- hexagonal MnNiGe: r2SCAN bulk modulus 138 GPa
- BaCuSn2 [Cmcm, #63]: PBEsol bulk modulus 54 GPa
- Nb2Ni3Ga [P63/mmc, #194]: r2SCAN bulk modulus 201 GPa
- AgCuHgSnS4 [I-4, #82]: r2SCAN bulk modulus 64 GPa
- chalcopyrite CuGaS2: r2SCAN bulk modulus 86 GPa; vs observed: bulk modulus 96 GPa (gallite, isothermal, static compression)
- Mg2Ge3O8 [P4332]: r2SCAN+rVV10 bulk modulus 152 GPa
- ZrMnPt6 [Fm-3m, #225]: r2SCAN bulk modulus 229 GPa
- Ag2MgGeS4 [P-42m]: r2SCAN bulk modulus 61 GPa
- SrAlGeF [P3m1, #156]: r2SCAN bulk modulus 59 GPa
- CoGa2Al6 [P-62m]: r2SCAN bulk modulus 87 GPa
- ZrMnSi [Pnma, #62]: r2SCAN+rVV10 bulk modulus 131 GPa
- Co3AuSb12 [R-3, #148]: LDA bulk modulus 93 GPa